[r2SCAN] Ga-Zn-O in the amorphous phase (Ga:Zn at. ratio 1:5), Zn atom (bonded to 4 O; to 5 O without the defect; 2.44 Å from the defect) at interstitial H (charge -1; as H on metal; nearest metals Zn at 1.6 Å, Zn at 1.7 Å, Zn at 2.4 Å, Zn at 2.4 Å and Zn at 3.0 Å) (remark: not checked against measurements; a learned potential made the glass; usually not the lowest form at this charge; without the cell's charged background, about 0.2 eV higher per unit of positive charge; with the core hole its sign may differ): initial-state Zn 1s binding-energy shift (relative to its element's mean in the defect-free film) = -0.16 eV, initial-state Zn 1s binding-energy shift (relative to the same atom without the defect) = 0.13 eV